{"compound": "SrZnOTe", "space_group": "Cmc21", "method": "TPSSh", "calculated VBM–CBM gap [eV]": 2.51}
{"compound": "33R-silicon carbide", "system": "+1% biaxial strain in the (11-20) plane, other dimensions held", "method": "DFT-HSE06", "calculated lowest direct bandgap [eV]": 4.085, "measured": "unstrained SiC (cubic, F-43m): smallest direct gap = 6.0 eV (300 K)"}
{"compound": "monoclinic RbCsAg3AuSb2", "space_group": "Cm", "method": "N12", "remark": "doubtful", "mean clamped-ion dielectric constant": 10.75, "zero-frequency electronic refractive index (directional average)": 3.278}
{"compound": "Pt2Mo-type MoNi2", "space_group": "Immm", "system": "-4.5% biaxial strain in the (001) plane", "method": "PET-OMAD-S (machine-learned potential)", "remark": "without LO-TO splitting", "highest Γ-point phonon frequency [cm-1]": 297}